When Sb2Te(0001)/In2Ge2O7(010) is calculated with r2SCAN+rVV10 with HSE06 band edges (remark: this method failed a lab check: a barrier's change between two metals on one substrate), the electron injection barrier is 0.81 eV and the hole injection barrier is 3.07 eV.

When the Rh(100)–ML MoSe2 interface is calculated with r2SCAN+rVV10 with HSE06 band edges (remark: this method failed a lab check: a barrier's change between two contacts, against spectra), the electron injection barrier is 0.896 eV and the hole injection barrier is 0.909 eV.

We ran r2SCAN with HSE06 band edges on a Pt2Si contact on BeTe(001) (remark: this method failed a lab check: a barrier's change between two contacts on one III–V crystal; this method failed a lab check: a barrier's change between two nitrides or other such compounds on Si or Ge) and found that its electron injection barrier is 1.67 eV and its hole injection barrier is 0.74 eV.

We ran r2SCAN with hybrid band edges on the Ge/amorphous Sc0.7Si0.3O1.41N0.16 interface (remark: a learned potential made the glass; this method failed its lab check) and found that its conduction band offset (Sc0.7Si0.3O1.41N0.16 relative to Ge) is 2.666 eV and its valence band offset (barrier for holes) is 2.61 eV.